substitutional Sb at a Si dangling-bond site back-bonded to three N atoms near the SiO2/Si3N4 interface, 2.0 Å deep in a-Si3N4, measured from interface 1 / TASK (remark: one site in one model; a metastable level in HSE06; the defect moves or rebonds away from this site; the same calculation in HSE06 missed its lab check) / -1/-2 CTL referenced to the VBM of amorphous Si3N4: 2.63 eV